First-principles data

At the r2SCAN meta-GGA level, titanium monosulfide (space group P63/mmc, No. 194) shows a room-temperature resistivity of 51.9 micro-ohm cm.

At the HSE06 hybrid DFT level, YMgB4 (space group P6/mmm, No. 191) (SL with (m, n) = (1, 1)) shows a N(E) within ~0.4 eV of E_F of 0.209 states/eV per atom, a Hill-averaged shear modulus G_H of 113.3 GPa, a Hill-averaged Young's modulus of 273.3 GPa, an elastic modulus C11 of 381.1 GPa, an elastic modulus C12 of 67.84 GPa and an elastic modulus C13 of 47.80 GPa.

At the PET-OMat-S (machine-learned potential) level, NaIrTe2 (space group P63/mmc) (-1.5% biaxial strain in the (0001) plane) (remark: without LO-TO splitting) shows a top zone-centre optical mode of 179 cm-1.

At the DFT (PBEsol) level, K2I3Br (space group C2/m, No. 12) shows an average volume per atom of 49.5 A^3/atom.

According to HISS, Al4Te3SeAt4 (space group P1, No. 1) has a calculated bandgap energy of 2.23 eV.

According to r2SCAN+SOC, iron monoaluminide (space group Imma, No. 74) has a magnetic moment per atom of 1.09 μB/atom.

At the GFN1-xTB (tight binding) level, GeSi5 (space group P2/m) shows an average volume per atom of 22.3 A^3/atom.

At the DFT (PBEsol) level, CuAlSn2O6 (space group R3, No. 146) (pressure: 4 GPa) shows a lowest zone-center optical phonon frequency (negative if imaginary) of 91.79 cm-1.

At the MACE-MPA-0 (machine-learned potential) level, RbCeS2 (space group R-3m, No. 166) (under uniaxial strain of +2.4% in the [1-100] direction) (remark: without LO-TO splitting) shows a top zone-centre optical mode of 226 cm-1.

According to PET-MAD-S 1.6+D3(BJ) (machine-learned potential), BaAl2Te4 (space group Cccm) has a lowest zone-center optical phonon frequency (negative if imaginary) of 29.66 cm-1, a directionally averaged lattice thermal conductivity κ_L at 300 K of 1.699 W/(m K) and an orientation-averaged phonon thermal conductivity at 300 K for isotopically pure material of 1.717 W/(m K).

At the HSE06 hybrid DFT level, Mg4CuTl (space group I422) shows a formation energy of 0.00 eV atom⁻¹.

According to HSE06 hybrid DFT, Al3Ga2PAs4 (space group Imm2, No. 44) (pressure: 2 GPa) has a largest P–ligand distance in the first coordination shell of 2.381 Å and a volume strain ε_V of -2.428 %.

At the DFT-LDA level, AlBN2 (space group Pm, No. 6) (under uniaxial strain of +1% in the [100] direction) (remark: without LO-TO splitting) shows a top zone-centre optical mode of 1395 cm-1.

At the r2SCAN meta-GGA level, Zr4NiSn (space group I422, No. 97) (constrained to the Zr4NiGe lattice) shows an average nearest-neighbor distance of 2.782 Å and an average of the 10 shortest interatomic distances from the Sn site of 2.799 Å.

At the HISS level, Be4ZrTi (space group Immm, No. 71) (under biaxial strain of -0.5% in the (001) plane) shows an average volume per atom of 12.2 A^3/atom.

According to HSE06 hybrid DFT, Sr2CuO4 (space group I4/mmm, No. 139) (pressure: 16 GPa) (remark: without LO-TO splitting) has a top zone-centre optical mode of 682 cm-1.